Simulation summary

When an ordered monolayer of the phosphonic acid C18H39O3P (R-PO(OH)2 → RPO3H* + H*, R = octadecyl, H* on a surface anion) on pristine (1̄11) facet of monoclinic-phase ZrO₂ (grafting density 4.51 molecules/nm², 2 per simulation cell) is calculated with r2SCAN+rVV10 on rev-vdW-DF2 geometries (remark: not checked against measurements; a proton has passed between the heads, so the equation gives their average form), the ΔE_rxn per molecule (vs uncoated surface + gas, negative if favourable) is -4.22 eV.
We ran rev-vdW-DF2 on an ordered monolayer of the alcohol C18H38O (R-OH → RO* + ½ H2, R = octadecyl) on bare (111)-oriented copper surface (grafting density 4.55 molecules/nm², 1 per simulation cell) (remark: not checked against measurements) and found that its ΔE_rxn per molecule (vs uncoated surface + gas, negative if favourable) is -1.68 eV, its area-normalized reaction energy with respect to the uncoated substrate and the vapor (negative values favorable) is -7.7 eV/nm² and its work function of the bare surface is 5.07 eV.
When an ordered monolayer of the aminosilane C6H17NSi (O-H* + R-SiMe2(NMe2) → O-SiMe2R* + HNMe2, R = ethyl) on (0001) face of α-quartz (SiO₂) carrying 9.7 geminal silanol groups per square nanometre (grafting density 2.44 molecules/nm², 2 per simulation cell) is calculated with optB88-vdW on rev-vdW-DF2 geometries (remark: not checked against measurements), the ΔE_rxn per molecule (vs uncoated surface + gas, negative if favourable) is -0.94 eV.
When an ordered monolayer of the alcohol C8H18O (R-OH → RO* + H*, R = octyl, H* on a surface anion) on pristine (101) face of TiO₂ in the anatase structure (grafting density 5.17 molecules/nm², 2 per simulation cell) is calculated with r2SCAN+rVV10 on rev-vdW-DF2 geometries (remark: not checked against measurements; protons moved, so the layer isn't quite the equation's product), the ΔE_rxn per molecule (vs uncoated surface + gas, negative if favourable) is -1.66 eV.
We ran optB88-vdW on rev-vdW-DF2 geometries on an ordered monolayer of the silanetriol C18H40O3Si (O-H* + R-Si(OH)3 → O-Si(OH)2R* + H2O, R = octadecyl) on (0001) surface of β-Si₃N₄ with OH and NH coverages of 6.0 and 6.0 nm⁻² (grafting density 4 molecules/nm², 2 per simulation cell) (remark: not checked against measurements; the silanes aren't cross-linked) and found that its ΔE_rxn per molecule (vs uncoated surface + gas, negative if favourable) is -2.48 eV.
We ran BEEF-vdW on rev-vdW-DF2 geometries on an ordered monolayer of the carboxylic acid C12H24O2 (R-COOH → RCOO* + ½ H2, R = undecyl) on bare (0001)-oriented ruthenium surface (grafting density 5.29 molecules/nm², 1 per simulation cell) (remark: not checked against measurements) and found that its ΔE_rxn per molecule (vs uncoated surface + gas, negative if favourable) is -1.70 eV and its work function of the bare surface is 5.23 eV.
We ran rev-vdW-DF2 on an ordered monolayer of the carboxylic acid C9H18O2 (R-COOH → RCOO* + ½ H2, R = octyl) on bare (110)-oriented molybdenum surface (grafting density 4.09 molecules/nm², 2 per simulation cell) (remark: not checked against measurements; a carboxylate has bent over, and binds through its carbon too) and found that its ΔE_rxn per molecule (vs uncoated surface + gas, negative if favourable) is -2.91 eV and its area-normalized reaction energy with respect to the uncoated substrate and the vapor (negative values favorable) is -11.9 eV/nm².
We ran BEEF-vdW on rev-vdW-DF2 geometries on an ordered monolayer of the phosphonic acid C10H6F17O3P (R-PO(OH)2 → RPO3H* + ½ H2, R = 1H,1H,2H,2H-perfluorodecyl) on bare TiN(100) surface (grafting density 3.2 molecules/nm², 2 per simulation cell) (remark: not checked against measurements) and found that its ΔE_rxn per molecule (vs uncoated surface + gas, negative if favourable) is -3.55 eV and its work function of the bare surface is 3.14 eV.